Simulation summary

Formula & Symmetry & Case & Functional & Remark & Result \\
\hline
reaction 3 MoO2Br2(g) + 5 Si2Cl6(g) + 15 H2(g) → Mo3Si(s) + 3 SiBr2(g) + 6 SiO(g) + 30 HCl(g) & - & - & r2SCAN+rVV10//rev-vdW-DF2 & this method missed its lab check, putting depositions too far uphill & electronic reaction energy 35.13 eV; reaction free energy with each gas at 1 bar (200 °C) 22.73 eV; reaction free energy with each gas at 1 bar (300 °C) 20.24 eV; reaction free energy with each gas at 1 bar (400 °C) 17.80 eV \\
gas-phase reaction CH3CH2CHCH2 → CH2CHCH2 + CH3 & - & - & r2SCAN+rVV10//PBE0-D3(BJ) & - & reaction enthalpy at 298 K 273.7 kJ/mol \\
elementary step SiFCH3* + * → CH3* + SiF* on Si-terminated CoSi2(111) & - & - & rev-vdW-DF2 & - & C-Si distance in the transition state (breaking bond) 2.28 Å; magnitude of the transition state's imaginary frequency (rigid slab) 244 cm-1; net Bader charge on the adsorbate in the transition state -0.18 e; zero-point correction to the forward barrier -0.05 eV \\
gaseous Mo(NtBu)(NH2)2 & - & name: diamido(tert-butylimido)molybdenum & B2GP-PLYP-D3(BJ)//ωB97X-D3(BJ) & a ground state's spin is unsure & electronic energy of the triplet relative to the singlet 0.16 eV \\
two-atom system of uncharged Ne and I in free space & - & lowest-energy state found, with respect to the isolated atoms & scalar-relativistic Hartree-Fock & not checked against measurements & interaction energy (0.5 Å apart) 1036.0 eV; interaction energy (0.6 Å apart) 599.7 eV; interaction energy (0.7 Å apart) 372.7 eV; interaction energy (0.8 Å apart) 237.9 eV; interaction energy (0.9 Å apart) 148.7 eV; interaction energy (1 Å apart) 92.85 eV \\
clean GaSb (110) & - & reaction Mg (adatom) + Ga (top layer) → Mg (top layer) + Ga (adatom) (an adatom's exchange into the top layer), 1.58 nm² supercell & rev-vdW-DF2//r2SCAN+rVV10 & not checked against measurements & activation barrier 0.65 eV; reverse barrier 0.51 eV; overall barrier (largest rise from any state to a later one) 0.68 eV \\
Si & - & cobalt interstitial defect adjacent to substitutional boron (Co_i–B_Si), charge 0, spin 1, about C3v symmetry, nucleus: Si with 4 Si at 2.36 to 2.39 Å and 1 Co at 2.79 Å, 2.79 Å from the atom with the most spin, mean of 3 alike & PBEsol on HSE06 geometries & - & net spin on the atom (in its Voronoi cell) 0.015 electrons \\
CH3CHCH2* on Si-terminated C54-TiSi2(111) & - & - & r2SCAN+rVV10//rev-vdW-DF2 & the same calculation in rev-vdW-DF2 missed its lab check & adsorption energy (negative if bound) -0.85 eV; formation energy (against CH4(g) and H2(g)) 2.32 eV \\
wurtzite AlN & P63mc & interstitial N, charge +3, atom: Al with 3 N at 1.81 Å, 2.4 Å from the defect & r2SCAN & - & Bader charge of Al (ground state) 2.37 e; change in the Bader charge of Al (from the perfect crystal) -0.03 e \\
rutile-phase TiO2 & - & (001) film, +3% biaxial strain, space group I-4, ideal rutile axes with a ≤ b & PBEsol & the same calculation in PBEsol on the r2SCAN+rVV10 structure missed its lab check & optical permittivity along a 6.45; optical permittivity along b 6.45; optical permittivity along c 8.38 \\
gaseous GaCl2(NSi2H6) & - & name: dichloro(disilylamido)gallium & ωB97X-D3(BJ) & - & Hirshfeld charge on the Ga atom 0.57 e; Hirshfeld charge on each Cl atom -0.18 e; Hirshfeld charge on the disilylamido ligand -0.21 e \\
parallel bilayer of MoSi2N4 midway between AbBcBbA BcCaCcB and AbBcBbA CaAbAaC stacking & - & site letters run upward, cations lowercase and anions uppercase, external field D/ε0 measured along the upward surface normal, nuclei fixed & rev-vdW-DF2 & not checked against measurements & energy relative to AbBcBbA BcCaCcB stacking at 2 V/nm 12.46 meV per unit cell \\